First-principles data

At the r²SCAN level, Be₂Lu₃Si₃ [Cmcm, #63] shows a magnetic moment of 0.00 μB/atom.

At the r²SCAN+rVV10 level, MgBeTe2 [P2/m] shows a magnetic moment of 0.00 μB/atom.

According to r²SCAN, FeMn₃ [Immm, #71] has a magnetic moment of 0.00 μB/atom.

According to r²SCAN, TaGa₂O₃ [P1̄, #2] has a magnetic moment of 0.00 μB/atom.

According to r²SCAN, LiSr2FeN2 [P42/mnm] has a magnetic moment of 0.00 μB/atom.

At the r²SCAN level, Mo₂Ba₃As₄ [Pnma, #62] shows a magnetic moment of 0.00 μB/atom.

According to r²SCAN, MoNbTi₂ [F4̄3m, #216] has a magnetic moment of 0.56 μB/atom.

According to r²SCAN+rVV10, AgNi₃As₃ [R3̄m, #166] has a magnetic moment of 0.00 μB/atom.

At the r²SCAN level, Ba2Mn2O5 [I41/amd] shows a magnetic moment of 0.00 μB/atom.

According to r²SCAN, V6Si2AsSe6 [P1] has a magnetic moment of 0.15 μB/atom.

According to r²SCAN+rVV10, MoPtO₅ [P2₁, #4] has a magnetic moment of 0.00 μB/atom.

According to r²SCAN+rVV10, ZrSc₂Y₂P₃ [P1, #1] has a magnetic moment of 0.01 μB/atom.